Compound; Symmetry; Functional; Theoretical band gap [eV]
K2CaBeF6; Fm-3m; DFT-HSE06; 9.61